First-principles data

Calculations on a (001)-oriented surface of B1 calcium oxide (slab thickness = 9.7 Å) with HSE06@PBE yield an ionization energy of 5.31 eV.
Calculations on a (010)-oriented surface of strontium tin sulfide SrSnS3 [Pnma, #62] (slab thickness = 7.7 Å) with PBE yield an ionization energy of 5.47 eV.
With vdW-DF-C09, we obtain for a (110) film of VPtSi (about 8 Å thick (on the ordered crystal's own axes), with Pb for the outermost Si) an ionization energy of 4.30 eV.
Calculations on a (110)-oriented surface of sodium platinum hydride Na2PtH6 [Fm-3m, #225] (slab thickness = 10.2 Å) with LDA yield an ionization energy of 6.32 eV.
In the lab, HgTe (F-43m) shows an ionisation energy of 5.5 eV (photoelectric threshold). Calculations on a (110)-oriented surface of zinc blende mercury telluride (slab thickness = 13.8 Å) with MS2 yield an ionization energy of 4.96 eV.
Calculations on an isolated sheet of Bi3Sb3Se3TeS5 with r2SCAN (remark: doubtful) yield an ionization energy of 5.68 eV.
With PBEsol, we obtain for a (11-20)-oriented surface of ordered Ga0.5Al0.5Bi [P3m1, #156] (slab thickness = 8.9 Å) an ionization energy of 4.49 eV.
Calculations on a (100)-oriented surface of CuBiSeO [P4/nmm, #129] (slab thickness = 7.9 Å) with PBE+D3 yield an ionization energy of 4.34 eV.
With PW91, we obtain for a (110)-oriented film of lithium chloride (~7 Å thick, outermost Li replaced by Ag) an ionization energy of 6.07 eV.
Calculations on a (11-20)-oriented surface of Sn3SSeTe [P3m1, #156] (slab thickness = 8.5 Å) with PBEsol yield an ionization energy of 4.52 eV.
Calculations on the (11-20) surface of InGa4As5 [R3m] (8.1 Å film) with LDA yield an ionization energy of 5.01 eV.
Calculations on a (010)-oriented surface of Al3P2As [Imm2, #44] (slab thickness = 11.7 Å) with HSE06@PBE yield an ionization energy of 5.95 eV.
With LDA, we obtain for a sheet of ε-InSe [P-6m2] (1 layer) an ionization energy of 6.11 eV.
With PW91, we obtain for a (11-20)-oriented surface of ordered Cd0.5Zn0.5Te [P3m1, #156] (slab thickness = 9.0 Å) an ionization energy of 5.46 eV.
With HSE06@PBE, we obtain for a (10-10)-oriented surface of wurtzite aluminum phosphide [P6_3mc, #186] (slab thickness = 6.7 Å) an ionization energy of 6.23 eV.
Calculations on a (010)-oriented film of calcium fluoride (film thickness ~7 Å) with HSEsol yield an ionization energy of 9.50 eV.
With PBE+D3(BJ), we obtain for a (11-20)-oriented surface of BeCdSeTe [P3m1, #156] (slab thickness = 12.5 Å) an ionization energy of 5.50 eV.
Calculations on a (100)-oriented surface of BiSbSe3 [Pnma, #62] (slab thickness = 17.4 Å) with PW91 yield an ionization energy of 5.38 eV.
Calculations on a (11-20)-oriented surface of sodium lutetium sulfide [R-3m, #166] (slab thickness = 7.7 Å) with r2SCAN yield an ionization energy of 5.32 eV.
With PBE, we obtain for the (100) surface of Sr2ZrTiO6 [I4/m] (11.4 Å film) an ionization energy of 6.04 eV.
Calculations on an isolated sheet of BiSbTe3 [R3m, #160] (thickness of 3 layers) with LDA (remark: doubtful) yield an ionization energy of 4.82 eV.
Calculations on a (11-20)-oriented surface of ordered Ge0.25Si0.75 [P3m1, #156] (film thickness: 7.7 Å, termination: H) with r2SCAN yield an ionization energy of 5.00 eV.
Calculations on a (11-20)-oriented surface of wurtzite indium nitride [P6_3mc, #186] (slab thickness = 9.0 Å) with r2SCAN yield an ionization energy of 5.44 eV.
Calculations on the (010) surface of monoclinic NaOH [P21/m] (6.7 Å film) with PBE+D3(BJ) yield an ionization energy of 4.14 eV.